At the PBE level, YGa₃N₄ [P3m1, no. 156] shows a volume per atom of 13 Å3/atom.
At the LAK level, cubic lead zirconate [Pm-3m, no. 221] (starting symmetry: Pmmm) (remark: doubtful: it includes the strain energy of another functional's geometry) shows a formation enthalpy of -2.8 eV/atom.